First-principles data

Within HSE06, Ba₄LaSn₃O₁₂ (Im3̄m, no. 229) is found to have an electronic density of states near the Fermi level (within about 0.4 eV) of 0.591 states/eV per atom.
Within r2SCAN+SOC, As substituting for Si (As_Si) in LaCu₂GeSi (I4mm, no. 107) (1-in-5 replacement) is found to have an electronic density of states near the Fermi level (within about 0.4 eV) of 0.237 states/eV per atom.
Within LDA, the neutral Ag vacancy (V_Ag) (6-fold site) in Ca₃Ag₄Al₇ (P1̄, no. 2) (supercell of 28 atoms) is found to have an electronic density of states near the Fermi level (within about 0.4 eV) of 0.402 states/eV per atom.
Within SCAN+rVV10, La₃Y₂Sn₃ (P6₃/mcm, no. 193) is found to have an electronic density of states near the Fermi level (within about 0.4 eV) of 0.871 states/eV per atom.
Within MN12-L, Au substituting for Ir (Au_Ir) in Hf₅Ir₃ (P6₃/mcm, no. 193) (16.7% Au doping) is found to have an electronic density of states near the Fermi level (within about 0.4 eV) of 0.827 states/eV per atom.
Within rSCAN, S substituting for Te (S_Te) (site 1 of 3) in Pt₂Te₃ (R3̄m, no. 166) (16.7% S doping) is found to have an electronic density of states near the Fermi level (within about 0.4 eV) of 0.318 states/eV per atom.
A neutral Sc-on-Y antisite (site 3 of 4) in Y4ScSe7 (Cm) (36-atom cell) was studied in r2SCAN+D3(BJ)-ATM, where its electronic density of states near the Fermi level (within about 0.4 eV) equals 0.247 states/eV per atom.
Within r2SCAN, a neutral In vacancy (9-fold site) in Au5In3 (Cmcm) (32-atom cell) is found to have an electronic density of states near the Fermi level (within about 0.4 eV) of 0.326 states/eV per atom.
Within HSE06, ScRu₂RhGa₄ (R3̄m, no. 166) is found to have an electronic density of states near the Fermi level (within about 0.4 eV) of 0.229 states/eV per atom.
Si substituting for Se (Si_Se) in 1T-vanadium(IV) selenide (P3̄m1, no. 164) (1-in-18 replacement) was studied in r2SCAN+D3(BJ), where its electronic density of states near the Fermi level (within about 0.4 eV) equals 0.543 states/eV per atom, its spin polarization P close to the Fermi level equals 57.59 %, its net spin magnetisation per cell equals 8.989 μ_B and its largest on-site spin moment equals 1.441 μ_B.
The neutral In vacancy (V_In) (site 2 of 3) in CoIn₆ (P4/mmm, no. 123) (supercell of 28 atoms) was studied in PBEsol, where its electronic density of states near the Fermi level (within about 0.4 eV) equals 0.616 states/eV per atom.
Within LDA, Au substituting for Ag (Au_Ag) (14-fold site) in Ag₄Zn₃ (P6/mmm, no. 191) (25% Au doping) (remark: doubtful: the cells may differ in a second way, such as a distortion that only some of them made, so their differences needn't come from the stated change) is found to have an electronic density of states near the Fermi level (within about 0.4 eV) of 0.308 states/eV per atom.
Within r2SCAN, a neutral Nb-on-Ru antisite in NbRuIr2 (P4/mmm) (32-atom cell) is found to have an electronic density of states near the Fermi level (within about 0.4 eV) of 0.663 states/eV per atom.
Mo substituting for Pd (Mo_Pd) in VPd₃ (Pm3̄m, no. 221) (1-in-24 replacement) was studied in PBEsol, where its electronic density of states near the Fermi level (within about 0.4 eV) equals 1.059 states/eV per atom, its spin polarization P close to the Fermi level equals 52.73 %, its net spin magnetisation per cell equals 6.583 μ_B and its largest on-site spin moment equals 1.203 μ_B.
P substituting for Se (P_Se) (site 2 of 2) in Zr₃S₃Se₂Te (P3m1, no. 156) (12.5% P doping) was studied in rVV10, where its electronic density of states near the Fermi level (within about 0.4 eV) equals 0.220 states/eV per atom.
Within r2SCAN, Al substituting for Ga (Al_Ga) in VFe₆Ga (P4/mmm, no. 123) (1-in-4 replacement) (remark: doubtful) is found to have an electronic density of states near the Fermi level (within about 0.4 eV) of 0.604 states/eV per atom, a spin polarization P close to the Fermi level of -27.21 %, a net spin magnetisation per cell of 51.84 μ_B and a largest on-site spin moment of 2.714 μ_B.
Within r2SCAN, a neutral Fe vacancy (8-fold site) in V4CrFe3 (P4/mmm) (32-atom cell) (remark: doubtful) is found to have an electronic density of states near the Fermi level (within about 0.4 eV) of 0.787 states/eV per atom, a spin polarization P close to the Fermi level of 9.67 %, a net spin magnetisation per cell of 4.421 μ_B and a largest on-site spin moment of 1.886 μ_B.
Within r2SCAN+SOC, the neutral Bi vacancy (V_Bi) (site 1 of 2) in Y₅SbBi₄ (Immm, no. 71) (supercell of 30 atoms) is found to have an electronic density of states near the Fermi level (within about 0.4 eV) of 0.239 states/eV per atom.
Within BEEF-vdW, Ru substituting for vanadium (Ru_V) in Hf₃Ti₂VN₆ (P3m1, no. 156) (1-in-4 replacement) is found to have an electronic density of states near the Fermi level (within about 0.4 eV) of 0.392 states/eV per atom, a spin polarization P close to the Fermi level of 5.68 %, a net spin magnetisation per cell of 2.033 μ_B and a largest on-site spin moment of 0.610 μ_B.
Within r2SCAN, the neutral Ga vacancy (V_Ga) (site 1 of 3) in Sr₂Zn₃Ga₄Si (P4̄m2, no. 115) (supercell of 30 atoms) is found to have an electronic density of states near the Fermi level (within about 0.4 eV) of 0.308 states/eV per atom.
Within HSE12s, Ti₂MoC₂Si (P3m1, no. 156) is found to have an electronic density of states near the Fermi level (within about 0.4 eV) of 0.316 states/eV per atom.
Pt₁₂AuSb₃ (P4/mmm, no. 123) was studied in r2SCAN+rVV10, where its electronic density of states near the Fermi level (within about 0.4 eV) equals 0.500 states/eV per atom.
Within rSCAN, vanadium substituting for Mo in HfMoN₂ (P6̄m2, no. 187) (25% V doping) is found to have an electronic density of states near the Fermi level (within about 0.4 eV) of 0.417 states/eV per atom.
Within SOGGA, Pt₆ZnSb (P4/mmm, no. 123) is found to have an electronic density of states near the Fermi level (within about 0.4 eV) of 0.500 states/eV per atom.
Within r2SCAN, a neutral Hf-on-Ga antisite (next to 8 Ga and 4 Zr) in HfZrGa6 (P4/mmm) (32-atom cell) is found to have an electronic density of states near the Fermi level (within about 0.4 eV) of 0.355 states/eV per atom.
A neutral Al antisite on the Ag site (Al_Ag) (next to 5 Ag, 5 Al and 2 Y) in YAg₇Al₅ (C2, no. 5) (supercell of 26 atoms) was studied in optB88-vdW, where its electronic density of states near the Fermi level (within about 0.4 eV) equals 0.289 states/eV per atom.
MgY5Sc4 (P4/mmm) was studied in r2SCAN, where its electronic density of states near the Fermi level (within about 0.4 eV) equals 1.457 states/eV per atom.
Within r2SCAN+rVV10, S substituting for O (4-fold site) in La3Ni2O6 (I4/mmm) (1 in 18) is found to have an electronic density of states near the Fermi level (within about 0.4 eV) of 0.152 states/eV per atom, a spin polarization P close to the Fermi level of -41.46 %, a net spin magnetisation per cell of 6.369 μ_B and a largest on-site spin moment of 1.253 μ_B.
Within vdW-DF-cx, ordered Ge₂.₅Si₄.₅C (Pmm2, no. 25) is found to have an electronic density of states near the Fermi level (within about 0.4 eV) of 0.048 states/eV per atom.
Within PBEsol, Ir substituting for Pt (Ir_Pt) (next to 6 Al, 2 Ni and 4 Pt) in Pt₃NiAl₂ (C2/m, no. 12) (1-in-18 replacement) is found to have an electronic density of states near the Fermi level (within about 0.4 eV) of 0.439 states/eV per atom.
Within r2SCAN+SOC, YRe₄Si₂ (P4₂/mnm, no. 136) is found to have an electronic density of states near the Fermi level (within about 0.4 eV) of 0.440 states/eV per atom.
Ni substituting for Co (Ni_Co) in YbCo₂ (Fd3̄m, no. 227) (1-in-16 replacement) was studied in r2SCAN (remark: 4f moments left out), where its electronic density of states near the Fermi level (within about 0.4 eV) equals 0.842 states/eV per atom, its spin polarization P close to the Fermi level equals -70.54 %, its net spin magnetisation per cell equals 20.69 μ_B and its largest on-site spin moment equals 1.623 μ_B.